A sheet of ZrSnS2TeSe was studied in PET-OMat-S (machine-learned potential), where its formation energy from the elements equals -0.78 eV/atom.
a CdPbTe2(11-20) slab (#166) (8.8 Å slab) was studied in DFT (PBEsol), where its E_vac − E_CBM equals 4.26 eV.
The point defect Al_Sn in NaPSn (#186) (1-in-8 replacement) was studied in DFT (r2SCAN), where its lattice parameter a equals 3.909 Å, its lattice parameter c equals 11.40 Å, its mean dopant–neighbour distance over the 3 closest atoms equals 2.394 Å and its ΔV/V (per-atom volumes) equals -1.665 %.
A (001) slab of GeTe (germanium telluride) (#62) (6.4 Å slab) was studied in DFT (LDA), where its calculated Eg equals 0.76 eV. In experiments on bulk GeTe (amorphous), the optical gap is 0.7 eV (amorphous).
Within DFT (PBE), Hf2O8TiZr (#25) is found to have a lattice parameter a of 3.971 Å, a b-axis length of 6.368 Å and a lattice parameter c of 9.519 Å.
TlPbI3 (thallium lead iodide) (#63) was studied in DFT (PBEsol), where its electron effective mass m* equals 0.32 m_e.
N4NbZr3 (#221) was studied in DFT (PBE), where its V/N equals 11.8 Å³/atom.
a C2SiZr(11-20) slab (#156) (6.6 Å slab) was studied in DFT (PBEsol), where its ionization potential equals 3.93 eV.